Simulation summary

crystal & case & theory & Cu 2p3/2 XPS peak position on a Fermi-referenced binding-energy scale calibrated with one measured line [eV] & Cu 2p3/2 binding energy shift relative to the substrate peak [eV] \\
\hline
bare Cu(110) & surface Cu atom (bonded to 12 Cu; 2.5 Å below the surface's top heavy atom; one of 12 alike) & RPBE ΔSCF on r2SCAN+rVV10 geometries & 932.77 & -0.04 \\